First-principles data

Within B3LYP+SOC, MgB2Se2S2 (Cm) is found to have a calculated band gap of 3.08 eV.
PbMgSSe (P63mc) (at 1 GPa) was studied in r2SCAN+rVV10, where its calculated band gap equals 1.60 eV.
Within HSE06 hybrid DFT, chalcopyrite zinc silicon nitride (-1% (001) biaxial strain) is found to have a calculated band gap of 4.68 eV.
Na2PdH6 (Fm-3m) ([001] axis strained uniaxially by +2%) was studied in optB88-vdW, where its calculated band gap equals 2.85 eV.
Within rev-vdW-DF2, Ru2GaP (P4/mmm) (with the lattice vectors of Ru2AlP) is found to have a calculated band gap of 0.00 eV.
IrCo2Al3 (P4/mmm) was studied in HSE06 hybrid DFT, where its calculated band gap equals 0.00 eV.
Within HSE06 hybrid DFT, NaRb2TlBr6 (R-3) is found to have a calculated band gap of 2.22 eV.
SrPt2ZnIn (I-4m2) was studied in HSE06 hybrid DFT, where its calculated band gap equals 0.00 eV.
Sn7C (Pm) (+1.8% [001]/[010] shear strain) was studied in OFR2, where its calculated band gap equals 0.00 eV.
delta-gallium(III) oxide (at 1.5 GPa) was studied in DFT (PBEsol), where its calculated band gap equals 2.54 eV. When Ga2O3 (C2/m) at ambient pressure is measured, the band gap is 4.9 eV (direct).
Within MS2, RbRhS2 (R-3m) (on the lattice of KRhS2) is found to have a calculated band gap of 1.61 eV.
Within DFT-LDA, LiGaI4 (lithium tetraiodogallate) (I-4) is found to have a calculated band gap of 2.55 eV.
Sr2H4SeS3 (Cm) ([001] axis strained uniaxially by -2%) was studied in HSE06+D3(BJ), where its calculated band gap equals 4.12 eV.
KAuSe2 (P4/mbm) (biaxially strained by -3% in the (100) plane, cell otherwise fixed) was studied in DFT (PBEsol), where its calculated band gap equals 0.74 eV.
Within r2SCANh, Ag2Zn2In2Se5S (P1) is found to have a calculated band gap of 1.01 eV.
TaNi2As2 (P-3m1) was studied in DFT-LDA, where its calculated band gap equals 0.00 eV.